DFT results

Calculations on a substrate-free Hf0.5Zr0.5O2 film 8 cation layers thick, cut parallel to the (-101) plane of the monoclinic P21/c crystal (alternating Hf/Zr layers, coverage of 3 HCl per 35 Å² surface cell on each side) with r2SCAN on r2SCAN+rVV10 geometries (remark: not checked against measurements) yield a surface energy per unit area (mean of both faces, relative to the crystal and free HCl at 0 K) of -0.22 J/m2, an excess energy over the bulk monoclinic (P21/c) polymorph and free HCl molecules at 0 K of -61.3 meV per cation and an integral adsorption energy per HCl, starting from the uncovered film (negative for exothermic uptake) of -1.277 eV.

Calculations on a freestanding HfO2 membrane with (011) faces and 8 cation layers, derived from the polar oIII polymorph (Pca2_1) (polar axis ∥ c, H2O adsorbed on both sides (2 per side per 37 Å² cell), the positive side losing 1 H⁺ per cell to the negative side) with r2SCAN+rVV10 (remark: not checked against measurements) yield a surface energy per unit area (mean of both faces, relative to the crystal and free H2O at 0 K) of 0.43 J/m2, an excess energy over the bulk monoclinic (P21/c) polymorph and free H2O molecules at 0 K of 168.5 meV per cation and a total energy of the corresponding bulk phase relative to the bulk m-phase (P21/c) of 44.8 meV per cation.

With r2SCAN+rVV10, we obtain for a free-standing α-PbO2-type (Pbcn) GeO2(110) slab with 5 cation layers (indices in the a, b, c = 4.3, 5.3, 4.8 Å setting, adsorbate-free) (remark: not checked against measurements) a surface energy per unit area (mean of both faces) of 1.71 J/m2, a formation energy from the bulk rutile polymorph (P42/mnm) of 448.0 meV per cation, an energy of the parent bulk crystal relative to bulk rutile (P42/mnm) of 99.7 meV per cation and an absolute electrostatic potential energy difference between the vacuum regions on either side of the slab of 0.01 eV.

Calculations on an unsupported 6-cation-layer ZrO2 (001) slab cleaved from the tetragonal P42/nmc phase (HF adsorbed on both surfaces at 2 per 26 Å² each, indexed to lattice parameters 3.6, 3.6 and 5.2 Å) with r2SCAN+rVV10 (remark: not checked against measurements; it may have no barrier to the lower form; only metastable) yield a surface energy per unit area (mean of both faces, relative to the crystal and free HF at 0 K) of -0.54 J/m2, an excess energy over the bulk monoclinic (P21/c) polymorph and free HF molecules at 0 K of -83.5 meV per cation, an integral adsorption energy per HF, starting from the uncovered film (negative for exothermic uptake) of -1.763 eV and an excess energy over the most stable geometry identified for the same slab of 121 meV per cation.